Calculated properties

rhombohedral Ag1 Al3 Cu3 (R3m, No. 160), Sn_Al center (next to 3 Ag and 9 Al), doped with 16.7% tin by r2SCAN+SOC -> density of states N(E) averaged over approximately EF ± 0.4 eV 0.303 states/eV per atom
hexagonal N8 Nb1 Ta7 (P-6m2, No. 187) by DFT (r2SCAN) -> mean atomic volume 10.6 A^3/atom
trigonal Al1 F6 Fe1 (P-31c, No. 163) by hybrid DFT (HSE06) -> length of lattice vector a 4.862 Å, unit-cell parameter c 8.856 Å
monoclinic Ir1 Ni1 Y2 (P21/m, No. 11), (010) face, thickness t = 8.1 Å by TM (remark: doubtful: it includes the strain energy of another functional's geometry) -> surface formation energy 1.72 J m⁻²